Calculated properties

In$_{7}$N$_{2}$P$_{2}$Sb$_{3}$ (R3m, rhombohedral), neutral V$_{\mathrm{In}}$ defect (site 5 of 7), 42-site supercell, all Δμ = 0 relative to the elemental phases
functional: r2SCAN+SOC
remark: doubtful: it includes the strain energy of another functional's geometry
formation enthalpy: 1.25 eV

Sc$_{2}$IrPd$_{3}$Si$_{4}$ (C222, orthorhombic)
functional: PBEsol
DOS near E$_{F}$ (about ±0.4 eV): 0.428 states/eV per atom

ZrPtIn (F$\bar{4}$3m, cubic)
functional: HSE06
remark: doubtful: it includes the strain energy of another functional's geometry
ΔE$_{f}$: -0.86 eV atom⁻¹

RhAu$_{8}$(001) surface (I4/mmm, tetragonal), 8.1 Å slab
functional: HSE06
remark: doubtful: it includes the strain energy of another functional's geometry
surface energy γ: 1.11 J/m^2

B1 ZrN, Cr$_{\mathrm{Zr}}$ defect, x_Cr = 6.25%
functional: r²SCAN
unit-cell parameter a: 4.566 angstrom
mean dopant–neighbour distance over the 6 closest atoms: 2.199 angstrom
relative change in volume per atom: -1.318 %

BaCaFe2O6 (P4/mmm), Sr substituting for Ca, 1 in 4
functional: r²SCAN
DOS near E$_{F}$ (about ±0.4 eV): 0.169 states/eV per atom
spin polarization near the Fermi level: 19.61 %
M$_{tot}$ per cell: 31.61 Bohr magnetons
largest atomic spin magnetic moment: 3.294 Bohr magnetons

SnGe$_{3}$C$_{6}$ (R3m, rhombohedral)
functional: r2SCAN+rVV10
unit-cell parameter a: 2.932 angstrom
lattice parameter c: 46.99 angstrom
density ρ: 5.822 g/cm^3
mean NN distance: 1.832 angstrom
average C nearest-neighbor distance: 1.580 angstrom

InSnO$_{3}$ (P$\bar{3}$1m, trigonal)
functional: DD-r2SCANH
onset of the high-absorption region (α ≥ 10/μm): 4.288 eV
R at 589 nm: 9.975 %
real part of the complex refractive index at 589 nm: 1.923
optical constant k at λ = 589 nm: 0.000
real part of the complex refractive index at 193 nm: 2.146
optical constant k at λ = 193 nm: 0.706

Y$_{5}$Te, (110)-oriented film, ~13 Å thick, outermost Y replaced by La
functional: PBEsol
mean NN distance: 3.245 angstrom
separation of the outermost nuclei along the surface normal: 11.26 angstrom
d$_{NN}$ between a substituted site and the rest of the film: 3.211 angstrom

orthorhombic Sb2Se3 (Pnma), P substituting for Se (3-fold site), 1 in 24
functional: rev-vdW-DF2
substitutional energy: 1.37 eV

InAl$_{2}$As$_{3}$(100) surface (Pmn2$_{1}$, orthorhombic), 8.2 Å slab
functional: r2SCAN+D3(BJ)-ATM
electron affinity χ: 3.95 eV

Ga$_{2}$Al$_{3}$N$_{5}$ (Imm2, orthorhombic)
functional: r²SCAN
ΔE$_{f}$: -1.27 eV atom⁻¹

CuGaAl (P4/nmm, tetragonal), neutral Cu$_{\mathrm{Al}}$ defect, 24-atom supercell
functional: LDA
DOS near E$_{F}$ (about ±0.4 eV): 0.309 states/eV per atom

MgCdHf$_{2}$Pt$_{3}$ (Pm, monoclinic)
functional: rev-vdW-DF2
DOS near E$_{F}$ (about ±0.4 eV): 0.427 states/eV per atom

CoNiAs (F-43m)
functional: rev-vdW-DF2
DOS near E$_{F}$ (about ±0.4 eV): 0.724 states/eV per atom

TiRh$_{4}$Zn$_{2}$Al (P4/mmm, tetragonal), Hf$_{\mathrm{Ti}}$ defect, sublattice concentration 1/4
functional: HSE06
DOS near E$_{F}$ (about ±0.4 eV): 0.190 states/eV per atom